DFT results

r²SCAN run on monoclinic Ge4La2Zr3 (space group P21/c, monoclinic) finished: bare plasma frequency ωpl = 1.90 eV, root-mean-square Fermi velocity = 2.28 ×10⁵ m/s, ρ0λ product = 33.6 ×10⁻¹⁶ Ω m², minimum plasma frequency = 1.57 eV, ħω_p (max) = 2.06 eV, product of resistivity and electron mean free path along the most favourable axis = 29.9 ×10⁻¹⁶ Ω m²
r²SCAN run on Ca2Ga5Sn (space group Cmcm) finished: bare plasma frequency ωpl = 3.26 eV, root-mean-square Fermi velocity = 5.49 ×10⁵ m/s, ρ0λ product = 27.2 ×10⁻¹⁶ Ω m², minimum plasma frequency = 2.91 eV, ħω_p (max) = 3.87 eV, product of resistivity and electron mean free path along the most favourable axis = 21.0 ×10⁻¹⁶ Ω m²